HSE06 gives Ag2 As1 In1 Se4 (I-4) an E_f of -0.2 eV atom⁻¹.
SG4 predicts that Pd5 Zn1 Zr1 (P4/mmm) has an E_f of -0.6 eV atom⁻¹.
MACE-MPA-0 (machine-learned potential) gives Ga2Al2PSb3 (C2) an E_f of -0.2 eV atom⁻¹.
OFR2 predicts that Ge2 Mg2 O8 Sn1 (C2/m) (remark: doubtful: it includes the strain energy of another functional's geometry) has an E_f of -2.0 eV atom⁻¹.
MACE-MPA-0 (machine-learned potential) gives Cs2PbO2 (P-1) an E_f of -1.3 eV atom⁻¹.
PBEsol predicts that Al1 As2 In2 P1 (P-3m1) has an E_f of -0.1 eV atom⁻¹.
vdW-DF-cx gives In1 Ir1 Sr1 (Pnma) an E_f of -0.4 eV atom⁻¹.
HSE06 predicts that thortveitite-type magnesium diphosphate (remark: doubtful: it includes the strain energy of another functional's geometry) has an E_f of -2.7 eV atom⁻¹.